First-principles data

r2SCAN run on YAgO2 (P6_3/mmc) finished: band gap's slope at 300 K = -0.76 meV/K, band gap's zero point shift = -342 meV, band gap's shift at 300 K = -495 meV, band gap's change from 0 to 300 K = -153 meV, mean electronic permittivity = 4.60
r2SCAN run on Li2TaNbO6 (R3) finished: band gap's slope at 300 K (by thermal expansion) = -0.09 meV/K, band gap's zero point shift (by thermal expansion) = -25 meV, band gap's shift at 300 K (by thermal expansion) = -39 meV
r2SCAN run on GaAlP2 (R3m) finished: band gap's slope at 300 K (by thermal expansion) = 0.01 meV/K, band gap's zero point shift (by thermal expansion) = 6 meV, band gap's shift at 300 K (by thermal expansion) = 7 meV
r2SCAN run on Cu3PSe4 (Pmn2_1) finished: band gap's slope at 300 K (by thermal expansion) = -0.11 meV/K, band gap's zero point shift (by thermal expansion) = -19 meV, band gap's shift at 300 K (by thermal expansion) = -39 meV